orthorhombic Ba2SrO3 (#63), at 3 GPa | PET-OMat-S (machine-learned potential) | volume per atom 19 Å³/atom
monoclinic Na4GaI2Cl3 (#8) | DD-r2SCANH | calculated band-gap energy 5.4 eV
trigonal CsAg2ScP2O8 (#164) | DFT-PBEsol | bulk modulus B0 83 GPa
tetragonal Au2MgZnAs2 (#115) | DFT-r2SCAN (remark: doubtful: it relaxed to a cell whose proportions differ from the given one's by over 8%) | heat of formation -0.1 eV atom⁻¹
In2Ti2O7 (C2/m), -3% biaxial strain in the (001) plane | DFT-r2SCAN | lowest zone-center optical phonon frequency (negative if imaginary) 87.91 1/cm
monoclinic GaAt3 (#12) | rVV10 | heat of formation -0.4 eV atom⁻¹
GeTe2 (P21/c), at 1.5 GPa | r2SCAN+D3(BJ) | length of lattice vector a 6.979 angstrom | lattice parameter b 8.115 angstrom | unit-cell parameter c 6.878 angstrom | ρ 5.916 g/cc | ⟨dNN⟩ 2.598 angstrom | shortest bond length from Ge to its first coordination sphere 2.595 angstrom
tetragonal Ba3Ti2S6 (#139) | DFT (LDA) | N(E) within ~0.4 eV of EF 0.630 states/eV per atom | highest spin moment of any atom 0.000 Bohr magnetons
MgLaAuGe2 (I-4m2) | HSE03 | calculated band-gap energy 0.0 eV
YGa2AlN4 (I-4) | DFT-PBEsol | lowest zone-center optical phonon frequency (negative if imaginary) 185.8 1/cm | average high-frequency dielectric constant 6.256 | n_avg (long-wavelength limit, mean over directions) 2.501 | signed birefringence (nε − nω) 0.024
trigonal AuGeSb (#156), in the unit cell of AuGeAs | DFT-HSE06 | N(E) within ~0.2 eV of EF 0.324 states/eV per atom | Fermi-surface average of vF 13.52 10⁵ m/s
trigonal NaInSnF6 (#149), under biaxial strain of +0.5% in the (0001) plane | SevenNet-0 (machine-learned potential) | lowest zone-center optical phonon frequency (negative if imaginary) 49.82 1/cm
triclinic AgCuCdGeSeS3 (#1) | DFT-HSE06 | calculated band-gap energy 1.3 eV
orthorhombic Al3AsSb2 (#25) | AM05 | average electron effective mass 0.14 mₑ
tetragonal BaBiO2I (#107), shear strain of +2.25% between the [100] and [001] directions | DFT-r2SCAN | static dielectric constant ε0 26
zincblende MgSe, under biaxial strain of -2.25% in the (110) plane | DFT-PBEsol | lowest zone-center optical phonon frequency (negative if imaginary) 276.2 1/cm